Ni3Cu4 in I4/mmm, neutral Ni monovacancy (V_Ni) (next to 4 Cu and 8 Ni), periodic cell with 35 atoms by PBEsol (remark: doubtful) => spin polarisation of the electronic states near the Fermi level -21.66 %, total magnetization of the cell 3.602 Bohr magnetons
Rb2OsF6 in P-3m1, neutral F vacancy, 27-atom cell by r2SCAN => spin polarisation of the electronic states near the Fermi level -99.79 %, total magnetization of the cell 7 Bohr magnetons, maximum site-projected spin moment 1.685 Bohr magnetons
GeCu2O4 in Fddd, Li at the Ge position (Li_Ge), substitution level 1/4 by PBEsol (remark: not the ground state) => spin polarisation of the electronic states near the Fermi level 6.53 %, maximum site-projected spin moment 0.311 Bohr magnetons
SrAuBi2, (100)-cut slab, roughly 7 angstroms thick, using the ordered phase's crystallographic axes, outermost strontium atoms replaced by europium by HSE06 => spin polarisation of the electronic states near the Fermi level 8.47 %, maximum site-projected spin moment 7.001 Bohr magnetons
(110) CoAgCu4 surface in P4mm, 7.3 Å slab by HSE06 (remark: doubtful) => spin polarisation of the electronic states near the Fermi level -1.44 %
(001) NaCl-type gadolinium phosphide surface, 11.3 Å slab by HSE06 (remark: doubtful) => spin polarisation of the electronic states near the Fermi level 68.42 %
(100) Co2PtNi surface in I4/mmm, 3.6 Å slab by r²SCAN+rVV10 => spin polarisation of the electronic states near the Fermi level -68.25 %, maximum site-projected spin moment 2.169 Bohr magnetons
CoCu3Ni in Cm by r2SCAN => spin polarisation of the electronic states near the Fermi level -48.50 %, GH 61.39 GPa, E_Hill 164.8 GPa, maximum site-projected spin moment 1.943 Bohr magnetons, Hill-averaged Poisson ratio 0.343, polycrystalline longitudinal sound velocity 5.306 km/s
CrRh2Sn in I4/mmm, neutral Rh antisite on the Sn site (Rh_Sn), periodic cell with 32 atoms by PBEsol => spin polarisation of the electronic states near the Fermi level -5.45 %, total magnetization of the cell 2.464 Bohr magnetons, maximum site-projected spin moment 2.743 Bohr magnetons
CoAu5 in P4/mmm, (110) surface, 8.1 Å film by r2SCAN (remark: doubtful) => spin polarisation of the electronic states near the Fermi level -30.17 %
Mn2Fe3Ni5 in P2/m, neutral Mn antisite on the Ni site (Mn_Ni) (site 3 of 3), periodic cell with 30 atoms by SOGGA11 (remark: doubtful) => spin polarisation of the electronic states near the Fermi level -3.07 %, total magnetization of the cell 29.01 Bohr magnetons, maximum site-projected spin moment 2.314 Bohr magnetons
MnPt2Zn8 in Immm, (010) surface, 10.5 Å film by HSE06 (remark: not the ground state; doubtful) => spin polarisation of the electronic states near the Fermi level 0.77 %
ZrTa2MoS8 in Pmm2, neutral Mo antisite on the Ta site (Mo_Ta) (site 1 of 2), periodic cell with 24 atoms by r2SCAN => spin polarisation of the electronic states near the Fermi level 1.01 %, total magnetization of the cell 2.996 Bohr magnetons, maximum site-projected spin moment 1.169 Bohr magnetons
(11-20) CoAl5 surface in P-3m1, 8.4 Å slab by r2SCAN => spin polarisation of the electronic states near the Fermi level -17.10 %, maximum site-projected spin moment 1.372 Bohr magnetons
Co2RhPd12 in C2/m by HISS => spin polarisation of the electronic states near the Fermi level -54.23 %, maximum site-projected spin moment 2.509 Bohr magnetons
Cu3Au-type MnPt3, Si at the Pt position (Si_Pt), substitution level 1/24 by HSEsol => spin polarisation of the electronic states near the Fermi level 11.25 %, maximum site-projected spin moment 4.311 Bohr magnetons
MnV2O4 in I41/amd, Co substituting for V, 1 in 8 by r2SCAN (remark: not the ground state) => spin polarisation of the electronic states near the Fermi level 93.80 %, total magnetization of the cell 36 Bohr magnetons, maximum site-projected spin moment 4.148 Bohr magnetons
L12 VPd3, Ge at the Pd position (Ge_Pd), substitution level 1/24 by HSE06 => spin polarisation of the electronic states near the Fermi level 24.02 %, maximum site-projected spin moment 2.044 Bohr magnetons
(010) Ag2NiGaF8 surface in Cmmm, 3.7 Å slab by r2SCAN (remark: doubtful) => spin polarisation of the electronic states near the Fermi level 50.83 %
(100) WCoNi2 surface in I4/mmm, 5.2 Å slab by HSE03 => spin polarisation of the electronic states near the Fermi level -12.69 %, maximum site-projected spin moment 1.989 Bohr magnetons
(11-20) Fe5Pt surface in R-3m, 3.9 Å slab by r2SCAN (remark: not the ground state; doubtful) => spin polarisation of the electronic states near the Fermi level -74.03 %
MoPt4Ni3 in C2/m by HSE06 (remark: doubtful) => spin polarisation of the electronic states near the Fermi level -3.77 %
TiMoAl4 in Imma, (001) surface, 12.1 Å film by r2SCAN (remark: doubtful: the run may have ended in a false, metastable or unconverged electronic or spin state) => spin polarisation of the electronic states near the Fermi level 2.63 %
(110) EuHg surface in Pm-3m, 5.4 Å slab by PBEsol => spin polarisation of the electronic states near the Fermi level 41.49 %, maximum site-projected spin moment 6.920 Bohr magnetons
(110) CrPt5 surface in P4/mmm, 7.7 Å slab by PBEsol (remark: doubtful: the cells may be in different spin or electronic states, so their differences needn't come from the stated change) => spin polarisation of the electronic states near the Fermi level -1.38 %, maximum site-projected spin moment 2.717 Bohr magnetons
Ti4Ni2O in Fd-3m, Hf at the Ti position (Hf_Ti) (16-fold site), substitution level 1/16 by PBEsol (remark: doubtful: the cells may be in different spin or electronic states, so their differences needn't come from the stated change) => spin polarisation of the electronic states near the Fermi level 0.51 %, total magnetization of the cell 0.813 Bohr magnetons, maximum site-projected spin moment 0.181 Bohr magnetons
AgCu3V4O12 in Im-3, neutral O vacancy, 40-atom cell by r²SCAN+D3(BJ) => spin polarisation of the electronic states near the Fermi level 93.50 %, total magnetization of the cell 2 Bohr magnetons, maximum site-projected spin moment 0.771 Bohr magnetons
Ti2Co3Ni in R-3m, Ta at the Ti position (Ta_Ti), substitution level 1/8 by r2SCAN => spin polarisation of the electronic states near the Fermi level -24.71 %, total magnetization of the cell 11.42 Bohr magnetons, maximum site-projected spin moment 1.591 Bohr magnetons
MgMnAu2, (110) film, about 9 Å thick, with Cd for the outermost Mg by PBEsol (remark: doubtful) => spin polarisation of the electronic states near the Fermi level -11.70 %
(100) MnAu2Ag surface in I-4m2, 6.0 Å slab by TASK (remark: doubtful) => spin polarisation of the electronic states near the Fermi level -19.60 %
Ni3In in P6_3/mmc, Sn at the In position (Sn_In), substitution level 1/6 by PBEsol (remark: doubtful: the average over energy may be far from the value at the Fermi level itself, and can even change the other way) => spin polarisation of the electronic states near the Fermi level -11.94 %
CeCr4Mn3O12 in Im-3 by PBEsol (remark: not the ground state) => spin polarisation of the electronic states near the Fermi level -64.27 %, maximum site-projected spin moment 3.204 Bohr magnetons